First-principles data

MgHgS₂(112̄0) surface in R3̄m, 5.9 Å film by PBEsol => specific surface energy 0.37 J/m2